DFT results

## O_i point defect near the interface of a-HfO₂ on a-InGaZnO₄, layer: amorphous HfO₂, distance from interface 1: 3.9 Å, bonded atoms: 3 Hf + 1 O (charge +2), 3 Hf (charge -2)
HSE06 results
remark: one site in one model
total spin magnetic moment (q = +1): 1 μ_B
shortest bond distance from the O atom, to a neighboring O, charge state +1: 1.303 Å
net atomic charge on the O atom from IAO population analysis, charge state +1: -0.25 e
maximum Hirshfeld spin moment on a single atom (O), charge state +1: 0.54 μ_B

## H_i at the a-SiO₂/a-InGaZnO₄ interface (model no. 2), 5.0 Å deep in the amorphous SiO₂ measured from interface #2, number of bonds: 1 to O for charge +1 e, 1 to Si for charge -1 e
HSE06 results
remark: one site in one model
total spin magnetic moment (q = 0): 1 μ_B
d(H–Si), shortest bond of the H atom, q = 0: 1.453 Å
net atomic charge on the H atom from IAO population analysis, charge state 0: -0.16 e
maximum Hirshfeld spin moment on a single atom (O), charge state 0: 0.80 μ_B

## O vacancy decorated with NH near the interface of amorphous Al₂O₃ on amorphous InGaZnO₄, 0.4 Å into the a-Al₂O₃ from interface 2
HSE06 results
remark: one site in one model; the passivant doesn't stay bonded at the defect
total spin magnetic moment (q = +4): 2 μ_B
maximum Hirshfeld spin moment on a single atom (N), charge state +4: 1.04 μ_B

## an extra Ru atom in amorphous SiOₓ with x = 1.5, charge 0, mean over cells
r2SCAN results
remark: the glass is a bond-switching model
net spin moment at the initial site of the migration path: 0 μ_B
minimum Ru–neighbour separation at the beginning of the migration path: 2.13 Å
strain energy of the glass in the initial state of migration: 3.99 eV

## an As vacancy near the interface of Al2O3 on cation-terminated In0.5Ga0.5As(001), 7.9 Å into the In0.5Ga0.5As from interface 2, the lower cation-terminated (001) face of In0.5Ga0.5As against Al2O3, at a site bonded to 2 Ga + 2 In
HSE06 results
remark: one site in one model
total spin magnetic moment (q = -2): 1 μ_B
shortest Ga–In separation across the vacancy, charge state -2: 2.73 Å
maximum Hirshfeld spin moment on a single atom (In), charge state -2: 0.20 μ_B

## missing S atom in an unsupported single layer of 2H-MoS₂ under an in-plane biaxial tensile strain of 4%
HSE06 results
remark: the spin is unsure; may be a broken-symmetry spin state; such sites, shapes and spins missed their lab check
total spin moment, charge state -1: 1 μ_B

## free-standing 1T-SnSe₂ monolayer with Cl at the Se site
HSE06 results
remark: such sites, shapes and spins missed their lab check
total spin moment, charge state +1: 0.0 μ_B
separation between the Cl atom and its closest neighbour, Sn, for q = +1: 2.82 Å
Bader partial charge on the Cl atom, cell charge +1: -0.67 e

## O vacancy near the amorphous Al₂O₃/amorphous InGa₃Zn₂O₈ interface, 4.0 Å from interface 2 in a-Al₂O₃, coordinated by 3 Al
HSE06 results
remark: one site in one model; the defect moves or rebonds away from this site
total spin magnetic moment (q = +2): 0.00 μ_B
d_min(Al–Al) across the vacancy, q = +2: 3.03 Å